When SrPdAl in P-62m is calculated with PET-OMat-S (machine-learned potential), the ΔE_f is -0.6 eV per atom.
When Ba2FeF6 in I4/mmm (antiferromagnetic order between adjacent (001) planes) is calculated with r²SCAN, the net spin moment is 0.0 Bohr magnetons per atom.